Q: What does r2SCAN+rVV10 give for Ag_6 adsorbed on F-for-N substituted TiN(111) (the next N layer fully replaced by F) (unreacted with the surface) (remark: this method missed its lab check; a larger cell may hold a lower, longer shape; an idealized termination)?
A: The energy of the heaped or upright form less the flat-lying form is 0.13 eV.